[SevenNet-l3i5 (machine-learned potential)] SnSi2Ge3 (Imm2): compression modulus = 68 GPa
[BLYP+D3(BJ)] Mg2CdZnSe4 (P3m1): compression modulus = 54 GPa
[r2SCAN] SiGe (P-6m2): compression modulus = 86 GPa
[PET-OMat-S (machine-learned potential)] InAl4GaN6 (P3m1): compression modulus = 171 GPa